{"formula": "bare Cu(111) surface", "case": "reaction Hf(NMe2)4 → C8H23HfN4* + H* (by C-H scission; Hf(NMe2)4 = tetrakis(dimethylamido)hafnium) at a full inhibitor layer of butanoic acid (bound by nPrCOOH → C4H7O2* + ½ H2; 6.1 per nm²), less one molecule per cell,, surface cell area 1.48 nm²", "xc": "optB88-vdW//r2SCAN+rVV10", "remark": "not checked against measurements; an unconfirmed saddle; the inhibitors move aside, over an unknown barrier", "transition-state energy relative to the separated reactants [eV]": 1.56, "transition-state energy relative to the adsorbed state [eV]": 2.36}
{"formula": "bare W(110) surface", "case": "reaction Si(OH)(OtBu)3 → Si(OH)(OtBu)2* + OtBu* (Si(OH)(OtBu)3 = tris(tert-butoxy)(hydroxy)silane) at a full inhibitor layer of butanethiol (bound by BuSH → C4H9S* + ½ H2; 6.1 per nm²), surface cell area 1.48 nm²", "xc": "r2SCAN+rVV10", "remark": "not checked against measurements; a surface atom is drawn up, over an unknown barrier; from a constrained structure, not a true saddle", "transition-state energy relative to the separated reactants [eV]": 12.63, "transition-state energy relative to the adsorbed state [eV]": 13.27, "ΔETS = ETS(with inhibitor) − ETS(without inhibitor), best site on each surface [eV]": 14.50}
{"formula": "amorphous HfO2 with 6.7 OH per nm²", "case": "reaction [C8H17S]* + Hf(NMe2)4 → NMe2* + [C8H17S]Hf(NMe2)3 (Hf(NMe2)4 = tetrakis(dimethylamido)hafnium) at a full inhibitor layer of 1-octanethiol (bound by OctSH + OH* → C8H17S* + H2O; 4.2 per nm²), less one molecule per cell,, 1.19 nm² cell", "xc": "rev-vdW-DF2//r2SCAN+rVV10", "remark": "not checked against measurements; from a constrained structure, not a true saddle; one patch of a glass that a learned potential made; the products lie above the transition state", "transition-state energy relative to the separated reactants [eV]": 0.17}
{"formula": "bare TiN(100)", "case": "reaction InMe3 → InMe2* + Me* (InMe3 = trimethylindium) at a full inhibitor layer of aniline (bound by aniline → C6H6N* + ½ H2; 4.5 per nm²), less one molecule per cell,, 1.78 nm² cell", "xc": "r2SCAN+rVV10", "remark": "not checked against measurements; its electronic state is in doubt", "transition-state energy relative to the separated reactants [eV]": -0.09, "transition-state energy relative to the adsorbed state [eV]": 0.92, "ΔETS = ETS(with inhibitor) − ETS(without inhibitor), best site on each surface [eV]": 0.75}
{"formula": "amorphous SiO2 with 4.1 OH/nm²", "case": "reaction O-H* + Ru(EtCp)2 → O-Ru(EtCp)* + EtCpH (Ru(EtCp)2 = bis(ethylcyclopentadienyl)ruthenium) at a full inhibitor layer of octylphosphonic acid (bound by OctPO3H2 + OH* → PC8H18O3* + H2O; 4.1 per nm²), less one molecule per cell,, surface cell area 1.45 nm²", "xc": "HSE06-D3(BJ)//r2SCAN+rVV10", "remark": "not checked against measurements; from a constrained structure, not a true saddle; one patch of a glass that a learned potential made; the reference layer relaxed to a lower form; the slab has a lower form", "transition-state energy relative to the separated reactants [eV]": 3.03, "transition-state energy relative to the adsorbed state [eV]": 3.76}
{"formula": "bare Ru(0001)", "case": "reaction [C6H6N]* + CoCp2 → C5H5* + [C6H6N]Co(C5H5)* (CoCp2 = bis(cyclopentadienyl)cobalt) at a full inhibitor layer of aniline (bound by aniline → C6H6N* + ½ H2; 1.9 per nm²), 1.57 nm² cell", "xc": "optB88-vdW//r2SCAN+rVV10", "remark": "not checked against measurements", "transition-state energy relative to the separated reactants [eV]": -0.35, "transition-state energy relative to the adsorbed state [eV]": 0.78, "adsorbed-product state energy with respect to the isolated reactants [eV]": -0.80}